Simulation summary

With DFT (PBEsol), we obtain for Y4Pt4Sn3Ge (P-43m) (remark: doubtful: the cell and its end members may not have kept one structure) a ΔH_mix relative to YPtSn (F-43m) and YPtGe (F-43m) of 8.981 meV atom⁻¹.